According to r²SCAN, GaBAsSb (P3m1) has a density of states within about 0.4 eV of the Fermi level of 0.073 states/eV per atom.